amorphous SiO2 dried to 1.4 free OH per nm², with strained Si atoms exposed, SiH4 adsorbed, in-plane cell area 1.45 nm², pressure of the gas 10 Pa
functional: transition-state theory on rev-vdW-DF2//r²SCAN+rVV10
remark: not checked against measurements; one patch of a glass that a learned potential made; the slab has a lower form
log10 of the equilibrium fractional coverage by the intact molecule, ignoring reactions (250 °C): -7.5

pristine W(110), (cyclopentadienyl)tris(dimethylamido)hafnium adsorbed on a full inhibitor layer of C6H6 (bound by C6H6 → C6H5* + ½ H2; 2.7 per nm²), less one molecule per cell,, in-plane cell area 1.48 nm², pressure of the gas 10 Pa
functional: transition-state theory on r²SCAN+rVV10
remark: not checked against measurements; with estimated vibrations
log10 of the equilibrium fractional coverage by the intact molecule, ignoring reactions (250 °C): 0.0

amorphous Si3N4 with 4.3 NH2 and 4.3 NH per nm², carrying the product of Mo(PhEt)2 → Mo(PhEt)* + PhEt, H2 adsorbed, in-plane cell area 1.16 nm², pressure of the gas 10 Pa
functional: transition-state theory on rev-vdW-DF2//r²SCAN+rVV10
remark: not checked against measurements; one patch of a glass that a learned potential made; the precursor's own reaction is doubtful; the slab has a lower form
log10 of the equilibrium fractional coverage by the intact molecule, ignoring reactions (250 °C): -7.8

a-Al2O3 with an OH site density of 7.2 sites/nm², tricarbonyl(trimethylenemethane)ruthenium adsorbed on a full inhibitor layer of bis(dimethylamino)dimethylsilane (bound by SiMe2(NMe2)2 + H* → SiC4H12N* + C2H7N; 1.8 per nm²), in-plane cell area 1.11 nm², pressure of the gas 10 Pa
functional: transition-state theory on ωB97M-V//r²SCAN+rVV10
remark: not checked against measurements; one patch of a glass that a learned potential made; the slab has a lower form; with estimated vibrations
log10 of the equilibrium fractional coverage by the intact molecule, ignoring reactions (250 °C): -8.7

pristine Ru(0001), WF6 adsorbed, in-plane cell area 1.01 nm², pressure of the gas 10 Pa
functional: transition-state theory on rev-vdW-DF2//r²SCAN+rVV10
remark: this method missed its lab check on desorption
log10 of the equilibrium fractional coverage by the intact molecule, ignoring reactions (250 °C): -7.7

clean TiN(100), Si2Cl6 adsorbed, in-plane cell area 1.16 nm², pressure of the gas 10 Pa
functional: transition-state theory on r²SCAN+rVV10
remark: not checked against measurements; the adsorbed molecule has a nearly broken bond
log10 of the equilibrium fractional coverage by the intact molecule, ignoring reactions (250 °C): 0.0

a-HfO2 with an OH site density of 6.7 sites/nm², tetrakis(dimethylamido)hafnium adsorbed on a full inhibitor layer of 3-hexyne (bound by hexyne + H* → C6H11*; 2.5 per nm²), less one molecule per cell,, in-plane cell area 1.19 nm², pressure of the gas 10 Pa
functional: transition-state theory on rev-vdW-DF2//r²SCAN+rVV10
remark: not checked against measurements; one patch of a glass that a learned potential made; with estimated vibrations
log10 of the equilibrium fractional coverage by the intact molecule, ignoring reactions (250 °C): -7.8

pristine Cu(111), RuO4 adsorbed on a full inhibitor layer of methanethiol (bound by MeSH → CH3S* + ½ H2; 6.1 per nm²), in-plane cell area 1.48 nm², pressure of the gas 10 Pa
functional: transition-state theory on rev-vdW-DF2//r²SCAN+rVV10
remark: not checked against measurements; the adsorbed precursor is ionized, so this holds only at about one per cell; with estimated vibrations
log10 of the equilibrium fractional coverage by the intact molecule, ignoring reactions (250 °C): -4.5

pristine Mo(110), tetrakis(dimethylamido)molybdenum adsorbed on a full inhibitor layer of acetylacetone (enol) (bound by Hacac → C5H7O2* + ½ H2; 3.3 per nm²), less one molecule per cell,, in-plane cell area 1.54 nm², pressure of the gas 10 Pa
functional: transition-state theory on rev-vdW-DF2//r²SCAN+rVV10
remark: not checked against measurements; with estimated vibrations
log10 of the equilibrium fractional coverage by the intact molecule, ignoring reactions (250 °C): -7.6

Si(100)-(2×1) with two H per dimer, one on each dimer atom, (tert-butyl)phosphine adsorbed, in-plane cell area 1.18 nm², pressure of the gas 10 Pa
functional: transition-state theory on optB88-vdW//r²SCAN+rVV10
remark: not checked against measurements
log10 of the equilibrium fractional coverage by the intact molecule, ignoring reactions (250 °C): -8.6

pristine Co(0001), tetrakis(dimethylamido)hafnium adsorbed on a full inhibitor layer of (dimethylamino)trimethylsilane (bound by SiMe3(NMe2) → SiC5H14N* + ½ H2; 2.0 per nm²), less one molecule per cell,, in-plane cell area 1.47 nm², pressure of the gas 10 Pa
functional: transition-state theory on optB88-vdW//r²SCAN+rVV10
remark: not checked against measurements; with estimated vibrations
log10 of the equilibrium fractional coverage by the intact molecule, ignoring reactions (250 °C): -2.9